First-principles data

With DFT-PBE, we obtain for C3Hf4N (Pm-3m) a density of states N(E) averaged over approximately EF ± 0.4 eV of 0.189 states/eV per atom.